First-principles data

SmRhGe [Pnma] was studied in r²SCAN, where its intrinsic resistivity at 300 K equals 74 μΩ-cm.
Within PBEsol + SOC, tetragonal TaW3 [P4/mmm] is found to have an intrinsic resistivity at 300 K of 4 μΩ-cm.